crystal; symmetry; functional; transverse sound velocity v_t of the polycrystalline aggregate [km/s]; θ_D^el [K]
Al2InGaP4; Pm; PBEsol; 3.458; 412.5